Calculated properties

| crystal | symmetry | case | functional | E_vac − E_VBM [eV] |
|---|---|---|---|---|
| monoclinic BeI3Rb | No. 12 | (001) surface, slab thickness = 12.0 Å | hybrid DFT (HSE06) | 6.44 |